Formula	Space group	Functional	Remark	Formation energy per atom [eV atom⁻¹]
AuPt	P4/nmm	HSE06	doubtful: it includes the strain energy of another functional's geometry	0.02
Mg3Sc2Fe	P4/mmm	HSE06	-	0.04
As4Nb3Ta	C2	r2SCAN+rVV10	doubtful: it includes the strain energy of another functional's geometry	-0.76
K6Ag2IBr3	C2	HSE06	-	-1.17
CGa2S	I-42d	PET-OMat-S+D3(BJ) (machine-learned potential)	-	-0.23
Mo2PtW	P4_2/mmc	AM05	doubtful: it includes the strain energy of another functional's geometry	-0.09
Ba2TeCl2	P-3m1	LDA	-	-2.59
CsCd2GaSe4	I-42m	r2SCAN+D4	doubtful: it includes the strain energy of another functional's geometry	-0.82
AuGaTe2	I-42d	rev-vdW-DF2	-	-0.16
Mg2ScY3	P4/mmm	LDA	-	-0.04
FLuO3Se	P2_1/m	GGA-PBEsol	-	-2.40
S5Te2Zn7	R3m	GGA-PBEsol	-	-0.64
Co5Ga	Cmmm	N12	-	-0.12
NiPt2Se6	R-3	rVV10	-	-0.31
AgBa2Br6Na	R3	mBEEF	doubtful: it includes the strain energy of another functional's geometry	-1.99
Li2MgSe4Sn	I-4	r²SCAN	-	-1.10
Au2Pd	I4/mmm	AM05	-	-0.06
ZnIr2S4	Fd-3m	r²SCAN	-	-0.66
NiP2Y	I-4m2	GGA-PBEsol	-	-1.14
Al5AsNP2Sb	Cm	r²SCAN	-	-0.58
V2PtS2Se4	P3m1	HSE06	doubtful: it includes the strain energy of another functional's geometry	-0.72
Ti2ZrS4Se2	P3m1	optPBE-vdW	-	-1.43
LaSe8Y3	Cm	WC	doubtful: it includes the strain energy of another functional's geometry	-1.66
WMo2Si6	C222	LDA	doubtful: it includes the strain energy of another functional's geometry	-0.49